{"compound": "H-covered AlN(0001)-2×2 with N adatoms", "system": "neutral As atom on N's site, computational cell spanning 1.00 nm^2", "method": "r²SCAN+rVV10", "remark": "charges from the smooth valence density", "Bader charge of the As atom (in the sixth atomic layer) [e]": -2.22}
{"compound": "magnesium zinc selenide (MgZn3Se4)", "space_group": "P-43m, #215", "system": "As at the Se position, ordered alloy", "method": "r²SCAN", "arsenic Bader net charge at a total defect charge of +2 [e]": -0.28, "arsenic Bader net charge at a total defect charge of 0 [e]": -0.82, "arsenic Bader net charge at a total defect charge of -1 [e]": -1.14}
{"compound": "scandium aluminum nitride (ScAl7N8)", "space_group": "Cm, #8", "system": "As interstitial, ordered alloy", "method": "r²SCAN", "arsenic Bader net charge at a total defect charge of -1 [e]": -1.00}